According to AM05, cubic Y<sub>2</sub>ZnIn (Fm-3m, No. 225) has a density of states N(E) averaged over approximately E<sub>F</sub> ± 0.2 eV of 0.734 states/eV per atom and a Fermi velocity averaged over the Fermi surface of 3.166 10⁵ m/s.
According to PET-OMAD-S+D3(BJ) (machine-learned potential), BeZn2Se2Te (P3m1) (+2.25% biaxial strain in the (10-10) plane) has an average volume per atom of 22.1 Å³/atom.
According to GGA-PBEsol, trigonal Cd<sub>2</sub>Be<sub>4</sub>Se<sub>3</sub>Te<sub>3</sub> (P3m1, No. 156) has a ΔE<sub>f</sub> of -0.42 eV/atom.
According to PBEsol+DMFT, MgNi4Sb2 (R-3m) has a largest screened d-shell local moment in the paramagnetic phase of 0.098 μ_B, a highest instantaneous on-site magnetic moment of the d electrons of 0.987 μ_B and a quasiparticle mass enhancement of 1.516.